{"formula": "α-cristobalite SiO2(101) slab with single (Q3) silanols at a coverage of 4.9 nm⁻²", "case": "surface O atom (bonded to H and Si, and to Ga of the adsorbate; level with the adsorbate-free surface's top heavy atom) beside the adsorbed product of the step Ga-O-H* + HfCl4 → Ga-O-HfCl3* + HCl (earlier: GaMe3 binds at O-H and loses Me as CH4, then H2O replaces the grafted group's Me with OH, releasing CH4 (twice)), coverage 0.61 per nm²", "xc": "r²SCAN+rVV10", "remark": "the product may have lower forms", "bond length O-H [Å]": 0.97, "bond length O-Si [Å]": 1.68, "bond length O-Ga (to the adsorbate) [Å]": 2.08}
{"formula": "chlorinated α-Al2O3(0001), with 5.1 terminal Cl and 5.1 bridging OH per nm²", "case": "surface O atom (bonded to H and 3 Al; 2.6 Å below the surface's top heavy atom; one of 7 alike)", "xc": "r²SCAN+rVV10", "bond length O-H [Å]": 0.97, "shortest bond length O-Al [Å]": 1.84, "longest bond length O-Al [Å]": 2.11}